Calculated properties

[PBE] Au4 P4 Pb1 Si1 [Amm2]: density of states N(E) averaged over approximately E_F ± 0.4 eV = 0.287 states/eV per atom
[vdW-DF-cx] Ta2 W1(100) [Fmmm], 9.7 Å slab: density of states N(E) averaged over approximately E_F ± 0.2 eV = 1.209 states/eV per atom